* tetragonal Hf2Co5GaB2 [P4/mbm, no. 127]: r2SCAN logarithmic volume derivative of the magnetic moment 9.97, K 213 GPa
* cubic MgMnPdAu [F-43m, no. 216]: r2SCAN logarithmic volume derivative of the magnetic moment 0.27, K 114 GPa
* hexagonal Sc6CuSe2 [P-62m, no. 189]: r2SCAN logarithmic volume derivative of the magnetic moment 3.94, K 79.8 GPa
* LaY6Sc [P4/mmm]: r2SCAN logarithmic volume derivative of the magnetic moment 0.75, K 37.3 GPa
* tetragonal Ti5NbPt2 [P-4m2, no. 115]: r2SCAN logarithmic volume derivative of the magnetic moment 1.68, K 176 GPa
* hexagonal TiVInC [P63mc, no. 186]: r2SCAN logarithmic volume derivative of the magnetic moment 3.58, K 140 GPa
* rhombohedral Nd2Fe15Al2 [R-3m, no. 166]: r2SCAN (remark: 4f moments left out) logarithmic volume derivative of the magnetic moment 0.64, K 117 GPa
* monoclinic Y8Ag2In [C2/m, no. 12]: r2SCAN logarithmic volume derivative of the magnetic moment 0.70, K 52.3 GPa
* tetragonal LuFe2Si2 [I4/mmm, no. 139]: r2SCAN logarithmic volume derivative of the magnetic moment 0.77, K 130 GPa
* tetragonal PrScGe [I4/mmm, no. 139]: r2SCAN (remark: 4f moments left out) logarithmic volume derivative of the magnetic moment 0.10, K 69.4 GPa
* rhombohedral NaVSe2 [R-3m, no. 166]: r2SCAN logarithmic volume derivative of the magnetic moment 0.15, K 51.3 GPa
* tetragonal Fe2NiPt4Cu [P4mm, no. 99]: r2SCAN logarithmic volume derivative of the magnetic moment 0.41, K 220 GPa